First-principles data

| crystal | symmetry | functional | BSE refractive index at 589 nm |
|---|---|---|---|
| GaMgLiO₃ | Imm2 | HSE06+BSE | 1.957 |